At the rev-vdW-DF2 level, the band of the symmetric C-H stretch of CH3 bonded to N (mixed with the C-H stretch of CH2 bonded to C and N; the higher in wavenumber of 2 such; one mode per cell) at the reacting site after the step Ge-H* + Hf(NEtMe)4 → Ge-Hf(NEtMe)3* + HNEtMe on Ge(100)-(2×1), with one H on each dimer atom (1.3 nm² cell) (remark: the product may have lower forms) shows a vibrational frequency in the harmonic approximation of 2874 1/cm.
According to r2SCAN+rVV10 on rev-vdW-DF2 geometries, an ordered monolayer of the alkyne C14H26 (Si-H* + R-C≡CH → Si-CH=CHR*, R = dodecyl) on H-passivated Si(111) surface with one H per top-layer Si (Γ = 5.21 molecules nm⁻², 2/cell) (remark: not checked against measurements) has an energy change per molecule on reaction of the gas with the uncoated surface (negative if energy is released) of -2.61 eV.